bare (111) face of copper, bis(acetylacetonato)dicarbonylruthenium adsorbed on a full inhibitor layer of aniline (bound by aniline → C6H6N* + ½ H2; 5.4 per nm²), less one molecule per cell,, 1.48 nm² periodic slab model by r²SCAN+rVV10 -> shortest distance from the molecule's O to an inhibitor's H 2.40 Å, height of the precursor's Ru above the undisturbed layer's top heavy atom 4.2 Å, net Bader charge of the adsorbed molecule -0.02 e
bare TiN(100) surface, bis(acetylacetonato)dioxomolybdenum adsorbed on a full inhibitor layer of butanethiol (bound by BuSH → C4H9S* + ½ H2; 5.6 per nm²), 1.78 nm² periodic slab model by r²SCAN+rVV10 (remark: its electronic state is in doubt; the reference layer relaxed to a lower form) -> shortest distance from the molecule's O to an inhibitor's H 2.41 Å, height of the precursor's Mo above the undisturbed layer's top heavy atom 2.9 Å, net Bader charge of the adsorbed molecule -0.01 e
bare (0001) face of ruthenium, tricarbonyl(trimethylenemethane)ruthenium adsorbed on a full inhibitor layer of butylsilane (bound by SiH3(nBu) → SiC4H10* + H2; 6.3 per nm²), 1.57 nm² periodic slab model by r²SCAN+rVV10 (remark: the reference layer relaxed to a lower form) -> shortest distance from the molecule's O to an inhibitor's H 2.62 Å, height of the precursor's Ru above the undisturbed layer's top heavy atom 3.8 Å, net Bader charge of the adsorbed molecule -0.01 e
amorphous HfO2 surface with an OH density of 6.7 nm⁻², (cyclopentadienyl)trimethoxohafnium adsorbed on a full inhibitor layer of acetylacetone (enol) (bound by Hacac + OH* → C5H7O2* + H2O; 3.3 per nm²), 1.19 nm² periodic slab model by r²SCAN+rVV10 (remark: one patch of a glass that a learned potential made) -> shortest distance from the molecule's O to an inhibitor's H 2.41 Å, height of the precursor's Hf above the undisturbed layer's top heavy atom 1.9 Å, net Bader charge of the adsorbed molecule 0.00 e